Calculated properties

We ran r2SCAN on HSE06 geometries on the Al vacancy neighboring a H interstitial in wurtzite AlN (charge 0, spin 1, about Cs symmetry, nucleus: Al with 4 N at 1.87 to 1.89 Å, 1.87 Å from the atom with the most spin, mean of 2 alike, the lower in isotropic coupling's size of 2 such) (remark: the isotropic part lacks core polarization) and found that its isotropic ²⁷Al HFCC is -13.3 MHz and its ²⁷Al anisotropic hyperfine constant b (A∥ = a + 2b) is 0.32 MHz.
We ran HSE06 on an As dopant on a Hf site in baddeleyite-type HfO2 (charge 0, spin 1/2, about C1 symmetry, nucleus: As with 3 O at 1.79 to 1.81 Å, part of the defect and with the most spin) (remark: this charge is never the stable one; the isotropic part lacks core polarization; in a test radical the isotropic part was over 25% off the all-electron value) and found that its ⁷⁵As isotropic hyperfine coupling constant a_iso is 5067 MHz and its ⁷⁵As anisotropic hyperfine constant b (A∥ = a + 2b) is 87.7 MHz.
We ran HSE06 on r2SCAN geometries on an In atom (bonded to 5 O and 1 H; to 6 O without the defect; 2.32 Å from the defect) at an O vacancy holding two H (charge +2; as one H on metal and a hydroxyl; the missing O was bonded to 3 In and 1 Zn; nearest metals In at 1.8 Å, Zn at 2.0 Å, In at 2.4 Å, In at 2.6 Å and Ga at 3.5 Å) in InGaZnO4 in the amorphous state (remark: such values missed their lab check, which had only other elements; a learned potential made the glass; includes a lasting rearrangement of the glass) and found that its C_Q(¹¹⁵In) is -207 MHz.
When V_O in a-In-Ga-Zn-O (In:Ga:Zn = 1:3:2) (site-averaged, N = 4, O-site neighbors: 3 Ga) is calculated with HSE06 (remark: a learned potential made the glass; not checked against measurements), the Ea,min (single vacancy hop, q = +2) is 0.75 eV.
When the band of the Si-O stretch of OH bonded to In and Si (mixed with the motion of the slab's own bonds; one mode per cell) at the reacting site after the step O-H* + InMe3 → O-InMe2* + CH4 on α-cristobalite SiO2(101) with 4.9 single silanols per nm² (1.6 nm² cell) is calculated with GGA-PBEsol (remark: not checked against measurements; the product may have lower forms), the IR intensity per cell from the dynamic dipole normal to the surface is 55 km/mol.
When Cu in place of one Si atom 2.7 Å below the Si-terminated hexagonal MoSi2(10-11) surface is calculated with RPBE on rescaled rev-vdW-DF2 geometries (remark: the same calculation in rev-vdW-DF2 missed its lab check on pure metals), the substitution energy E_sub (Cu on the Si site, elemental solid reference states) is 1.02 eV and the segregation energy E_seg with respect to the same type of site at a depth of 4.5 Å (negative if this site is favoured) is -0.12 eV.
We ran r2SCAN+rVV10//rev-vdW-DF2 on the reaction CHC* → CH* + C* on Mo(110) precovered with 6.2 O per nm² (1.12 nm² cell) (remark: not checked against measurements; the layer rearranges into a higher form than its reference, and a lower one may exist) and found that its reaction energy with each species adsorbed separately is -0.33 eV.
We ran HSE06 on r2SCAN+rVV10 geometries on a free-standing (101) film of 7 cation layers cut from monoclinic (P21/c) ZrO2 (bare) (remark: not checked against measurements; the k-mesh can miss a band edge) and found that its electron affinity measured from the bulk EC to the mean of the two surface vacuum levels is 1.67 eV.
When the etch step (*Si)GeCl3 + HCl(g) → *SiH + GeCl4(g) (HCl breaking the last Ge-Si back bond) on slab of Si(111) whose top-layer atoms are each capped with one H (1.15 nm² surface cell) is calculated with r2SCAN+rVV10 (remark: its k-points omit Γ, so the gap may be too wide), the theoretical initial thin-slab band gap including surface states is 1.43 eV, the theoretical Eg of the thin slab at the TS, surface states included is 1.11 eV and the theoretical gap between the highest occupied and lowest unoccupied levels of the thin slab, surface states included, after the step and loss of any gaseous product is 1.43 eV.
We ran r2SCAN ΔSCF on r2SCAN+rVV10 geometries on an O atom (bonded to 3 Ru of the surface; accepting an H bond from O) of reacted O3 (split into H2O2 (with H2 from the slab, on Ru) and O (on Ru)) on H_fcc/Ru(0001) at θ_H = 1 (θ = 0.99 nm⁻²) (remark: other products may be lower) and found that its EB(O 1s) (EF = 0, calibrated to one experimental line) is 529.81 eV.
When the gas-phase dissociative ionization e⁻ + Ir(hfac)(CO) → Ir(CO)⁺ + hfac + 2 e⁻ (hfac: hexafluoroacetylacetonato) is calculated with ωB97M-V//ωB97X-D3(BJ) (remark: not checked against measurements), the thermodynamic energy threshold E_thr at 0 K is 12.08 eV.
When a Co dopant on a Si site in 4H-SiC (at the h site of Si, total magnetic moment 4 μ_B for q = -1 and 3 μ_B for q = -2) is calculated with HISS (remark: the spin is unsure; such values missed their lab check), the Eem^vert (e⁻ capture, initial q = -1) is 1.43 eV, the E_opt (vertical), electron photoionization to the conduction band from charge -2 is 2.03 eV, the vertical emission energy for radiative capture of a hole by the defect in charge state -2 is 1.66 eV and the vertical photoionization energy for hole emission from charge state -1 is 2.25 eV.
We ran r2SCAN+rVV10 on TiO2 in the rutile structure with Ga on 2 of the Ti sites and 1 O site left vacant in 8 formula units (lowest-energy configuration found, (101) film coherently strained to IrO2, space group P1, ideal rutile axes) (remark: not checked against measurements; for one orientation of the dopants; undoped rutile TiO2 comes out much too soft; includes local shifts around the defects) and found that its avg. Ti polar shift ∥ a is 0.050 Å, its mean polar displacement Δ_Ti along b is 0.060 Å, its average c-axis polar displacement of titanium atoms is 0.066 Å and its ionic polarization calculated from formal charges is 11.1 μC cm⁻².
We ran GGA-PBEsol on a supported Mn_4 cluster on a graphene sheet (lowest-energy structure found, unreacted with the surface) (remark: the same calculation in r2SCAN+rVV10 missed its lab check) and found that its energy gain per atom on clustering of isolated adatoms (positive if clustering is favorable) is 1.42 eV, its adatom detachment energy (one atom, final state an isolated adatom) is 2.02 eV, its Eb/n relative to isolated gas-phase atoms (positive = bound) is 1.90 eV and its energy cost of dividing into two surface-bound clusters with 2 and 2 atoms is 2.96 eV.